initially bare rutile TiO2(110), after adsorbing 5.2 HBr per nm², 1.15 nm² cell by r2SCAN+rVV10 (remark: a rebuilt layer, which a real surface needn't reach; from a provisional projection; sensitive to the slab's thickness) => mean Br-Ti ICOHP (added Br bonded to 1 Ti) -2.91 eV, mean Br-Ti bond order ICOBI (added Br bonded to 1 Ti) 0.64